Calculated properties

r2SCAN predicts that tetragonal CaNiZnSi2(001) surface (space group I-4m2) (Ca-terminated, with Si beneath and, on the other side, Si-terminated, with NiZn beneath) has a mean surface energy γ of 1.54 J m⁻² and a mean tensile surface stress τ (in-plane average) of 0.2 N/m.

r2SCAN predicts that tetragonal Ca10Si6F(101) surface (space group I-42m) (Ca-terminated, with SiF beneath and, on the other side, Si-terminated, with Ca and Ca beneath) has a mean surface energy γ of 0.96 J m⁻² and a mean tensile surface stress τ (in-plane average) of 0.0 N/m.

r2SCAN+rVV10 gives rhombohedral Hg5Te4Se(10-11) surface (space group R3m) (terminated by a half-occupied layer of Hg, with Te, Hg, Te, Hg, Te, Hg and Se beneath and, on the other side, terminated by a half-occupied layer of Hg, with Te, Hg and Se beneath) a mean surface energy γ of 0.34 J m⁻² and a mean tensile surface stress τ (in-plane average) of 0.2 N/m.

r2SCAN+rVV10 predicts that rhombohedral Eu3As2S8(10-11) surface (space group R-3c) (Eu-terminated, with S beneath and, on the other side, S-terminated, with As beneath) has a mean surface energy γ of 0.43 J m⁻² and a mean tensile surface stress τ (in-plane average) of 0.7 N/m.